Computed values

formula, space group, theory, largest atomic moment [μB], magnetisation [T], size of the spin polarisation at Fermi level [%], lead of parallel spins over the best other order [meV per magnetic atom]
V4ZnSb2, I4/mcm, r2SCAN+rVV10, 1.93, 0.00, 0.00, -169